DFT results

When MoS$_2$Cl$_3$ (space group P2$_1$/c) is calculated with r2SCAN+rVV10, the computed maximum gap around the Fermi energy is 1.562 eV and the computed energy of the lowest unoccupied state relative to the highest occupied state is 1.562 eV.
We ran HISS on LiBa4Sb3O12 (space group Im-3m) and found that its computed maximum gap around the Fermi energy is 4.442 eV and its computed energy of the lowest unoccupied state relative to the highest occupied state is 4.442 eV.
When a Si-for-As substitution (site 6 of 8) in Al$_4$GaIn$_3$As$_8$ (space group Pm) (1 out of 16) is calculated with HSE, the computed maximum gap around the Fermi energy is 1.452 eV and the computed energy of the lowest unoccupied state relative to the highest occupied state is 0.000 eV.
We ran HSE on As substituting for Ge (site 3 of 3) in CaGe2O5 (space group P-1) (1 in 8) and found that its computed maximum gap around the Fermi energy is 2.157 eV, its computed energy of the lowest unoccupied state relative to the highest occupied state is 1.294 eV, its net spin magnetisation per cell is 1 Bohr magnetons and its highest spin moment of any atom is 0.263 Bohr magnetons.
When Sb substituting for Te (site 1 of 3) in Pb8Se3Te5 (space group P2/m) (1 in 10) is calculated with HSE, the computed maximum gap around the Fermi energy is 0.721 eV and the computed energy of the lowest unoccupied state relative to the highest occupied state is 0.000 eV.
When a Pt-for-Ag substitution in Ag$_2$CO$_3$ (space group P2$_1$/m) (1 out of 12) is calculated with DD-r2SCANH (remark: doubtful), the computed maximum gap around the Fermi energy is 1.847 eV. In experiments on undoped Ag2CO3 (monoclinic, P21/m), the band gap is 2.5 eV.
When Ag$_2$SeO$_4$ (space group Fddd) is calculated with CAM-B3LYP, the computed maximum gap around the Fermi energy is 5.317 eV and the computed energy of the lowest unoccupied state relative to the highest occupied state is 5.317 eV.
When a F-for-O substitution in CuRbCs$_4$O$_2$Se (space group P4/mmm) (1 out of 8) is calculated with GGA-PBEsol (remark: doubtful: the moment doesn't fit the electron count, so bands are partly filled on this k-mesh), the computed maximum gap around the Fermi energy is 0.512 eV and the computed energy of the lowest unoccupied state relative to the highest occupied state is 0.000 eV.
We ran r²SCAN on a neutral S-on-Ag antisite in NaAgGa2S4 (space group I-4) (32-atom cell) and found that its computed maximum gap around the Fermi energy is 1.060 eV and its computed energy of the lowest unoccupied state relative to the highest occupied state is 0.923 eV.
When a neutral H-site vacancy in K$_2$H$_6$SnO$_6$ (space group R$\bar{3}$) (60-atom simulation cell) is calculated with WC (remark: doubtful), the computed maximum gap around the Fermi energy is 2.838 eV.
We ran HSE on a neutral O interstitial in ZrAg$_2$Cs$_2$S$_3$Se (space group P1) (36-atom simulation cell) and found that its computed maximum gap around the Fermi energy is 3.032 eV and its computed energy of the lowest unoccupied state relative to the highest occupied state is 3.032 eV.
When Zn$_3$Cd$_2$Mg$_3$S$_8$ (space group Pm) is calculated with HSE, the computed maximum gap around the Fermi energy is 2.971 eV and the computed energy of the lowest unoccupied state relative to the highest occupied state is 2.971 eV.